Simulation summary

At the r²SCAN+rVV10 level, Ba5GeN2 (Pmmn) shows a D_calc of 5.53 g/cm³, a formation energy ΔEcp relative to the most competing phases of 57 meV per atom and an E_coh of 3.72 eV per atom. According to r2SCAN meta-GGA, the tantalum manganese silicide Ta2Mn3Si (P63/mmc) has a magnetic moment per atom of 0.00 μB/atom. According to r²SCAN+U, the nickel iridium oxide NiIrO3 (P-1) has a maximum magnetic moment on an individual atom of 1.63 μ_B and a magnetisation μ0M of 0.00 T. According to r2SCAN meta-GGA, the (101) surface of orthorhombic CoTe2 (Pnnm) has a γ_surf of 0.39 J/m^2. At the HSE06 hybrid DFT level, InVO4 (I41/amd) shows a computed smallest valence-to-conduction band separation at the same k-point of 4.16 eV. At the r2SCAN meta-GGA level, CoNiAs (Cmcm) shows a magnetic moment per atom of 0.00 μB/atom. At the r2SCAN meta-GGA level, Nb2MoZn6 intermetallic (P63/mmc) shows a magnetic moment per atom of 0.00 μB/atom. According to r2SCAN meta-GGA, Ga2B3 (P-1) has a D_calc of 4.63 g/cm³, a formation energy ΔEcp relative to the most competing phases of 69 meV per atom, an E_coh of 4.78 eV per atom and a Fermi-level density of states of 0.14 per eV per atom. At the r²SCAN+U level, ScV2O6 (Cm) (remark: the magnetic order is undecided) shows a magnetic moment per atom of 0.11 μB/atom. According to r2SCAN meta-GGA, NbWCo2 intermetallic (Fm-3m) has an average volume per atom of 14.0 Å^3/atom. According to HSE06 fit to orders, the iron aluminum rhodium oxide FeAlRh2O6 (P-6m2) (transition: Néel) has a Weiss temperature θ from exchange constants fitted to HSE06 spin-configuration energies of -1745 K. At the DFT (PBEsol) level, Cr2Ru3Al intermetallic (P-3m1) shows a magnetic moment per atom of 0.00 μB/atom. According to r²SCAN+U, the copper magnesium cobalt oxide CuMgCoO3 (C2) has a magnetic moment per atom of 0.00 μB/atom. According to r2SCAN meta-GGA, HfMn intermetallic (Pm-3m) has a D_calc of 10.86 g/cm³, a formation energy ΔEcp relative to the most competing phases of 142 meV per atom, an E_coh of 4.80 eV per atom and a Fermi-level density of states of 1.65 per eV per atom. At the PBEsol, at 300 K with vibrations level, the tungsten manganese aluminum silicide WMn3Al4Si4 (P4/nmm) shows an atomic volume at 300 K with phonon contributions (PBEsol) of 12.68 Å^3/atom. According to r2SCAN meta-GGA, the cobalt aluminum silicide Co5AlSi2 (Pbam) has a bulk elastic modulus of 212 GPa. According to r2SCAN meta-GGA, Ti3C (C2/m) has a D_calc of 4.45 g/cm³, a formation energy ΔEcp relative to the most competing phases of 99 meV per atom, an E_coh of 5.88 eV per atom and a Fermi-level density of states of 0.80 per eV per atom. According to r2SCAN meta-GGA, the (12-30) NaSiBO4 surface (P63) (remark: perhaps lowered by a distortion) has a γ_surf of 1.14 J/m^2. At the r²SCAN+U level, the indium chromium oxide In2CrO3 (P-1) shows a magnetic moment per atom of 0.00 μB/atom. According to r2SCAN meta-GGA, NaLaMgWO6 (F-43m) has a formation energy per atom of -2.84 eV per atom. At the r2SCAN meta-GGA level, the aluminum hafnium nitride Al2HfN3 (P3m1) (remark: the magnetic order is undecided) shows a maximum magnetic moment on an individual atom of 0.06 μ_B, a magnetisation μ0M of 0.01 T and an abs((N_↑ − N_↓)/(N_↑ + N_↓)) at EF of 16 %. According to r²SCANh, orthorhombic stannous tungstate has a computed smallest valence-to-conduction band separation at the same k-point of 2.21 eV, a bandgap calculated with spin–orbit coupling (SOC) of 2.10 eV, a D_calc of 7.40 g/cm³ and a formation energy ΔEcp relative to the most competing phases of 7 meV per atom. In experiments on SnWO4 (Pnna), the band gap is 1.7 eV (α (orthorhombic), indirect, approximate). In experiments on SnWO4 (β (cubic), P213), the band gap is 2.7 eV (direct, approximate). At the r2SCAN meta-GGA level, calciborite (calcium metaborate) (Pccn) shows a D_calc of 2.89 g/cm³, a formation energy ΔEcp relative to the most competing phases of -11 meV per atom and an E_coh of 6.59 eV per atom. In the lab, CaB2O4 (Pccn) shows a density of 2.88 g/cm³ (calciborite). According to r2SCAN meta-GGA, the strontium bismuth nickel selenide SrBi2NiSe5 (C2/m) has a maximum magnetic moment on an individual atom of 1.46 μ_B, a magnetisation μ0M of 0.00 T and a FM stabilisation energy against the most favourable competing order of -16 meV per magnetic atom.